r2SCAN, from the optical spectrum predicts that monoclinic Ca₃O₈Sc₄ [C2/m, No. 12] has a plasma energy of the free electrons of 2.75 eV.
r2SCAN, from the optical spectrum gives orthorhombic MgNiSi [Pnma, No. 62] a plasma energy of the free electrons of 4.71 eV.
r2SCAN+rVV10, from the optical spectrum predicts that In3Ta2O6 [C2/m] has a plasma energy of the free electrons of 5.37 eV.
r2SCAN+rVV10, from the optical spectrum predicts that cubic BiCaSe₃Y₃ [Pm-3m, No. 221] has a plasma energy of the free electrons of 4.23 eV.